Computed values

* diamond cubic Si in Fd-3m, Sb on Si's site next to Se on Si's site, charge +1, atom: Si with 3 Si at 2.34 to 2.35 Å and 1 Se at 2.40 Å, 2.4 Å from the defect: r2SCAN ΔSCF (remark: such values missed their lab check; one k-point can split like atoms by about 0.3 eV; the frozen core may make Si's shifts 10 to 20% too large) core-level Si 2p binding-energy shift (relative to the perfect crystal) 0.97 eV, initial-state part of the Si 2p shift (relative to the perfect crystal) 1.04 eV, final-state (screening) part of the Si 2p shift (relative to the perfect crystal) -0.07 eV
* F_O defect in amorphous InGaZnO4 with a low mass density of 5.24 g cm⁻³, site: O, original bonds: O–Ga 1.80 Å, O–Ga 1.87 Å, O–Zn 1.95 Å: DD-PBE0 (remark: a learned potential made the glass; not checked against measurements; one site in one model; the ion has left its site, so it's more like an interstitial near a neutral vacancy) transition level below conduction band (+1/-1) 0.01 eV
* β-phase Si3N4(0001) covered by 6.0 OH and 6.0 NH per nm², HfCl4 adsorbed on a full inhibitor layer of bis(dimethylamino)dimethylsilane (bound by SiMe2(NMe2)2 + H* → SiC4H12N* + C2H7N; 2.0 per nm²), less one molecule per cell,, surface cell area 1.50 nm²: rev-vdW-DF2//r2SCAN+rVV10 (remark: not checked against measurements; includes a rearrangement of the surface; the slab has a lower form) molecular adsorption energy (negative if bound) -1.44 eV
* elemental tantalum (Ta) in #229, unsupported Ø 1.06 nm nanowire with [100] axial orientation, made, 16-atom repeat unit, axial transport at 300 K: RPBE on rescaled r2SCAN geometries (remark: not checked against measurements; run without spin, though it may be magnetic) ballistic conductance 13.5 G₀, ballistic conductance per cross-sectional area 1.17 ×10¹⁵ S/m², ratio to the bulk's ballistic conductance per area 0.674, ratio to the bulk's conductivity (at the same constant relaxation time) 0.497
* free-standing 1T-ZrS2 ML with OH in place of one S atom: r2SCAN+rVV10 most stable charge with Fermi level in mid gap 1 e
* dipolar dissociation (DD) channel e⁻ + CClBr3 → Cl⁻ + [CBr3]⁺ + e⁻ (gas phase): r2SCAN-D4//ωB97X-D3(BJ) (remark: not checked against measurements) thermochemical threshold energy at 0 K 6.94 eV
* gaseous Hf(NMe2)2(OEt), name: bis(dimethylamido)(ethoxo)hafnium: binary-encounter-Bethe (BEB) theory on Hartree-Fock orbitals with an ωB97M-V threshold (remark: not checked against measurements; Hartree-Fock's electronic state may differ from DFT's) peak total electron-impact ionization cross section 27.1 Å², electron energy at the peak of the ionization cross section 75 eV
* the reaction SiFI* → SiI* + F* on Ni-terminated δ-Ni2Si(100) (axes b < a < c): rev-vdW-DF2 (remark: this method missed its lab check; an adsorbate has partly split) activation barrier from the adsorbed reactant 1.28 eV
* gas-phase reaction RhHF2 → RhF + HF: CCSD(T)//PBE0-D3(BJ) (remark: not checked against measurements; spin-orbit coupling is treated only roughly; a large T1 diagnostic; the program warned about an electronic state) reaction enthalpy at 298 K 45.0 kJ/mol
* gaseous VMe4: ωB97M-V//PBE0-D3(BJ) ground-state spin multiplicity 2
* NaCl-type MgO with 2 Be substituted for Mg per 16 formula units, +1% biaxially strained (001) film modeled by one SQS, P1 space group, pseudocubic axes chosen so that a ≤ b: LDA (remark: the same calculation in PBEsol on the r2SCAN+rVV10 structure missed its lab check) optical permittivity along a 3.15, optical permittivity along b 3.17, optical permittivity along c 3.13
* amorphous SiO2 with 4.1 OH per nm², band of the bend of OH bonded to Si (mixed with the Si-O stretch of OH bonded to Si; umbrella of SiH3 bonded to O; the 2nd highest in wavenumber of 3 such; one mode per cell) at the reacting site after the step O-H* + SiH3(NiPr2) → O-SiH3* + HNiPr2, 1.5 nm² cell: r2SCAN+rVV10 (remark: one small patch, and a learned potential made the glass; the product may have lower forms) share of the named motion in the band 37 %
* In-Ga-Zn oxide (amorphous, 2:1:1 metal atomic ratio), O atom (bonded to 1 In, 1 Ga and 1 Zn at 1.80 to 2.07 Å), quenched sample no. 1, free of defects: HSE06 on r2SCAN geometries (remark: such values missed their lab check; a learned potential made the glass; the sign means little, as η is near 1) quadrupole coupling C_Q of ¹⁷O 4.38 MHz
* AlN(0001), with NH2 on three in four of the top Al atoms and NH3 on the rest, carrying the product of Ru(tmm)(CO)3 → Ru(tmm)(CO)2* + CO, reaction Ru(tmm)(CO)2* + H2 → Ru(tmm)(CO)2(H2) (which leaves the surface), surface cell area 1.00 nm²: r2SCAN+rVV10 (remark: the polar slab has an unscreened field; the precursor's own reaction is doubtful) Bader charge of the reacting N atom at the transition state -1.53 e, Bader charge of the reacting Ru atom at the transition state 0.81 e
* OH-terminated amorphous Ta2O5 (4.7 OH nm⁻²), reaction Ru(tmm)(CO)3 → Ru(tmm)(CO)2* + CO (Ru(tmm)(CO)3 = tricarbonyl(trimethylenemethane)ruthenium), surface cell area 1.27 nm²: ωB97M-V//r2SCAN+rVV10 (remark: not checked against measurements; one patch of a glass that a learned potential made; the slab has a lower form) reaction energy (from the separated reactants to the adsorbed products) -0.01 eV, reaction energy (from the separated reactants to the separated products) 0.27 eV, desorption energy of the gaseous product 0.27 eV
* Si(001)-(2×1):H, reaction SiHCl(g) + H* → SiH2Cl* (insertion in a surface bond) at a surface Ge atom next to Si, 2.36 nm² supercell: r2SCAN+rVV10 length of the new Si-Ge bond in the product 2.38 Å, length of the new Si-H bond in the product 1.48 Å